{"compound": "GeGa2S4", "space_group": "I-4m2, tetragonal", "method": "PBE", "density of states within about 0.2 eV of the Fermi level [states/eV per atom]": 0.218}